DFT results

crystal, space group, system, functional, middle principal value of the elastic dipole tensor [eV], highest principal value of the elastic dipole tensor [eV]
Ru (elemental ruthenium), "P63/mmc, #194", "F occupying an off-center position inside the Ru vacancy, supercell, N_sites = 96", r²SCAN, 1.2, 1.2